Computed values

formula & space group & system & theory & remark & result \\
\hline
BaScAgS2Se & Cmcm & Co substituting for Ag, 1 in 6 & DFT (PBEsol) & - & theoretical gap between filled and empty levels 0.174 eV \\
tetragonal TiGeO₄ & I4₁/a & - & hybrid DFT (HSE06) & - & elastic constant C44 13.84 GPa; Poisson's ratio (Hill average) 0.391 \\
hexagonal FeB₄ & P6₃/mmc & Al_B (7-fold site), substitution level 1/32 & DFT (PBEsol) & - & substitution energy 2.29 eV \\
trigonal CsKNaP & P3̄m1 & - & DFT (r2SCAN) & - & theoretical smallest direct gap 0.758 eV \\
tetragonal VPd₂Ag & P4/mmm & - & MACE-MPA-0 (machine-learned potential) & - & lowest optical phonon at the zone centre (negative if imaginary) 79.81 cm⁻¹ \\
KFeFCl2 & P4/mmm & Br substituting for F, 1 in 6 & hybrid DFT (HSE06) & doubtful: it includes the strain energy of another functional's geometry & substitution energy 3.11 eV \\
trigonal HgAlSCl(112̄0) surface & P3m1 & t_film = 5.4 Å & hybrid DFT (HSE06) & - & ionization potential 6.92 eV \\
SrCaRhAgN & Pmmm & - & DFT (PBEsol) & - & density of states within about 0.4 eV of the Fermi level 0.383 states/eV per atom; shear modulus (Hill average) 39.10 GPa; Young's modulus (Hill average) 100.2 GPa; energy of mixing from Ca2RhAgN and Sr2RhAgN in the P4/mmm structure 15.29 meV/atom; Poisson's ratio (Hill average) 0.281; longitudinal speed of sound in a polycrystal 4.699 km/s \\
AgNO3 & P21212 & (001) surface, 20.4 Å film & DFT (PBEsol) & - & ionization potential 6.31 eV \\
tetragonal ordered Sr₁.₅Ca₀.₅Zn & P4mm & - & DFT (PBEsol) & - & volume 33.7 Å³/atom \\
monoclinic MgNi₂O₄ & C2/m & - & PBEsol+DMFT & - & largest lasting moment of a d shell in the paramagnet 1.264 μB; largest instantaneous moment of a d shell 1.541 μB \\
trigonal TiCo₂P₂(112̄0) surface & P3̄m1 & t_film = 5.4 Å & PBEsol+DMFT & - & largest lasting moment of a d shell in the paramagnet 0.383 μB; largest instantaneous moment of a d shell 1.635 μB; mass enhancement of the quasiparticles 1.457 \\